DFT results

Formula	Space group	System	Functional	Remark	Result
MgHg5S2Te4	#156	+2.4% equibiaxial strain in (0001)	GGA-PBEsol	-	volume 32.1 A^3/atom
Pt2CuAl	#47	-	GGA-PBEsol	-	K0 220 GPa
In3Ga4P6As	#160	-	GW (G0W0 from HSE06)	-	calculated energy gap 1.77 eV
WCo5	#189	-	GGA-PBEsol	-	volume 10.9 A^3/atom
PbCa3O4	#221	-	GGA-PBEsol	-	min. optical phonon freq. at Γ (imag. as negative) 95.51 cm^-1; birefringence (ne − no) 0.000
BiTiO3	#194	-	SevenNet-0 (machine-learned potential)	without LO-TO splitting	highest optical phonon frequency at Γ 493 cm^-1
B2 WMo	Pm-3m	+1% biaxial strain in the (001) plane	GGA-PBEsol	-	volume 15.7 A^3/atom
Hf3Rh2CoAl3	#189	-	r²SCAN	-	mass density 10.03 g/cc; mean NN distance 2.590 angstrom; a-axis lattice constant 6.926 angstrom; c lattice constant 3.512 angstrom; mean distance between the cobalt site and the 6 closest atoms 2.431 angstrom
Sr2SH2	#164	+2.25% shear deformation between [1-100] and [0001]	GGA-PBEsol	-	calculated energy gap 1.66 eV
HfS2	Pnma	-	B3LYP	-	calculated smallest direct gap 1.779 eV
NaCd2InS4	#8	-	GGA-PBEsol	-	E_f -0.72 eV per atom
BaLiBi	#194	-	r²SCAN	-	volume 33.8 A^3/atom
LiScSeTe	#160	-	HSE	doubtful	hole effective mass (harmonic mean over directions) 0.856 m0
CrRh2	#8	-	GGA-PBEsol	-	mean distance between the rhodium site and the 12 closest atoms 2.631 angstrom
Pb4GeS4Se	#160	-	GGA-PBEsol	-	E_f -0.48 eV per atom
MnCuZn6	Fm-3m	-	PBEsol+DMFT	not the ground state	largest lasting magnetic moment of any d shell in the paramagnetic regime 2.314 Bohr magnetons; maximum equal-time d-shell moment 2.769 Bohr magnetons
HgScAu	#189	-	GGA-PBEsol	-	E_f -0.61 eV per atom
MoCo5PtAl	#38	-	MACE-MPA-0 (machine-learned potential)	-	min. optical phonon freq. at Γ (imag. as negative) 89.25 cm^-1
KMoBr6	#166	-	r²SCAN	-	E_f -1.07 eV per atom
MnAgIn2Te4	#121	-	HSE	-	calculated energy gap 0.00 eV
hexagonal MnNiSi	-	-	r²SCAN	doubtful	E_f -0.46 eV per atom
MgZn3S4	R3m	-	HSE	-	volume 20.6 A^3/atom
BaLi4Sb2	#166	-	N12	doubtful: the gap is so narrow that the bands may be inverted	electron band mass 0.33 m0
AgCdAlTe3	#8	(001) biaxial strain, ε∥ = +1.6%, ε⊥ = 0	GGA-PBEsol	doubtful	hole effective mass (harmonic mean over directions) 0.148 m0
C6H5N3OTe	P21	at 6 GPa	rVV10	-	a-axis lattice constant 7.520 angstrom; b-axis length 3.665 angstrom; c lattice constant 10.86 angstrom; mass density 2.953 g/cc; mean NN distance 1.249 angstrom; mean distance between the tellurium site and the 2 closest atoms 2.061 angstrom
ordered Mg0.25Cd0.25Zn0.25Hg0.25S	#25	-	GGA-PBEsol	-	min. optical phonon freq. at Γ (imag. as negative) 29.62 cm^-1
ordered Ta0.5Nb0.5W	#47	+3% equibiaxial strain in (001)	vdW-DF-cx	-	volume 17.1 A^3/atom
ordered PbS0.25Se0.5Te0.25	#67	-	r²SCAN	-	strong-absorption onset (α = 10 μm⁻¹) 1.651 eV; reflectance at 589 nm 53.10 %; real refractive index (589 nm) 5.789; real refractive index (193 nm) 0.897; absorption index k at 193 nm 1.316
Pb2CdSnSe4	#156	-	HSE	-	calculated energy gap 1.33 eV
Cd3Be3Se2Te4	#8	-	optPBE-vdW	doubtful: it includes the strain energy of another functional's geometry	E_f -0.45 eV per atom
Kr	#225	P = 4 GPa	CHGNet 0.3.0+D3(BJ) (machine-learned potential)	-	volume 28.4 A^3/atom
FeCoNi3	#160	P = 8 GPa	r²SCAN	-	D(E) averaged from about 0.2 eV below to about 0.2 eV above EF 0.852 states/eV per atom; spin polarization near the Fermi level -69.02 %; largest local spin magnetic moment μ_spin 2.787 Bohr magnetons